Simulation summary

Compound & Case & Functional & Remark & Result \\
\hline
adsorbed SiH$_{3}$I on Ni–Si-terminated NiSi(010) (lattice constants ordered b < a < c) & - & rev-vdW-DF2 & some starts fell apart, so it may be short-lived & adsorption-induced change in zero-point energy -0.02 eV; net charge of the adsorbed species by Bader analysis -0.06 e; work function change upon adsorption at one adsorbate per 1.16 nm² -0.28 eV; highest-frequency harmonic mode of the adsorbate 2159 cm⁻¹ \\
a-Al$_{3}$O$_{3}$N & one Ar atom, guest in the ring of 5 Al, 1 N and 4 O forming one cell's bottleneck, centered 0.71 Å from the nearest atom of the guest-free glass, with a closest Ar–Al contact of 2.36 Å & r2SCAN+rVV10 & not checked against measurements; a learned potential made the glass; bonds of the glass change; one of the path's saddles is unconfirmed, so the barrier may be too low & percolation barrier for permeation through the glass, measured from the free gas 5.37 eV; E$_{a}$ for diffusion (highest transition state on the easiest route through the glass vs. the most stable site) 3.43 eV; change in the permeation barrier due to zero-point motion 0.04 eV \\
Fe_Ti–V_O pair at a (100)-oriented 180° domain wall of tetragonal BaTiO$_{3}$ & a and b fixed to the SrTiO$_{3}$ lattice, charge state +1, defect pair at (0.5, 0.5, 0.5) and (0.5, 0.5, 0) in the nonpolar parent cell, wall area 65 Å² per pair, wall kept planar during motion & r2SCAN+rVV10 & not checked against measurements; the defect partly reverses its neighbours; uncorrected for its images' field, which can attract the wall & barrier to the wall stepping through the defect in the more favorable direction 0.139 eV; E$_{b}$ (wall step through the defect, harder direction) 0.140 eV; overall barrier to wall passage through the defect, lower-barrier direction 0.319 eV; overall DW propagation barrier across the defect site (harder direction) 0.346 eV \\
the gas-phase reaction BH2(NHMe) → BH2 + NHMe & - & PBE0-D3(BJ) & - & B-N bond length to the leaving ligand in the reactant 1.383 Å; total WMBO to the leaving ligand 1.48; relaxed force constant of the bond that breaks 697 N/m; Σq_Bader over the atoms of the leaving ligand, reactant state -0.70 e; bond snapping energy (electronic, unrelaxed fragments) 596 kJ mol⁻¹ \\